At the ωB97X-D3(BJ) level, gaseous Ir(iPr-amd)(CO)2 (name: dicarbonyl(N,N'-diisopropylacetamidinato)iridium) shows an Ir(center)–N(ligand) distance of 2.088 angstrom, an Ir(center)–C(ligand) distance of 1.854 angstrom, a θ(C–Ir–C) of 90 degrees, a minimum C-Ir-N angle of 103 degrees, a ∠(C–Ir–N)_max of 166 degrees and a θ(N–Ir–N) of 63 degrees.